DFT results

[r²SCAN ΔSCF on r²SCAN+rVV10 geometries] pristine (10-10)-oriented slab of wurtzite-phase ZnO, surface Zn atom (bonded to 3 O, and to Cl of the adsorbate; 0.2 Å below the adsorbate-free surface's top heavy atom) beside the adsorbed product of the step Si2Cl6 → SiCl3* + SiCl3* (SiCl3 = trichlorosilyl), surface coverage 0.75 nm⁻² (remark: its lab check passed, but had no case like this; the product may have lower forms): Zn 2p3/2 core-level shift with respect to the substrate line = 0.84 eV, Zn 2p3/2 core-level shift excluding final-state screening, relative to the same line of the substrate = 0.82 eV, final-state (screening) contribution to the Zn 2p3/2 binding energy shift from the substrate line = 0.02 eV